First-principles data

[r²SCAN+rVV10] Hf4Ru3Ir in I4/mmm: cell volume per atom = 16.8 Å^3/atom
[vdW-DF2] monoclinic RhPt2Bi4 in C2/m, (001) slab, t_film = 18.2 Å: work function Φ = 4.27 eV
[PBEsol] orthorhombic ScBiO4 in Cmmm: VRH shear modulus G = 72.83 GPa, VRH Young's modulus = 189.6 GPa, Poisson's ratio (Hill) = 0.301, speed of sound (longitudinal, polycrystalline) = 6.119 km s⁻¹, polycrystalline transverse sound velocity = 3.262 km s⁻¹, Θ_D (elastic) = 463.2 K
[HSE06] HfO2 in P4/nbm: crystal density = 10.64 g/cc, average nearest-neighbour interatomic distance = 2.069 angstrom, cell length a = 5.096 angstrom, cell length c = 5.058 angstrom, Hf–neighbour distance averaged over the 4 closest atoms = 2.120 angstrom; vs experiment: HfO2 (phase not stated): density 10.108 g/cm³ (X-ray diffraction)
[HISS] tetragonal Ta5Fe in P4/mmm: N(E) within ~0.2 eV of E_F = 0.680 states/eV per atom, spin polarization near E_F = 6.64 %, maximum local spin moment = 2.358 μB
[PBEsol] rhombohedral Cd4ZnSSe4 in R3m: formation energy per atom = -0.59 eV per atom
[r²SCAN+rVV10] La2SnO5 in Pbam: formation energy per atom = -3.09 eV per atom
[r²SCAN] BeZn3O4 in Pmn21, Ga substituting for Zn (site 2 of 2), 1 in 12: substitution energy E_sub = 0.58 eV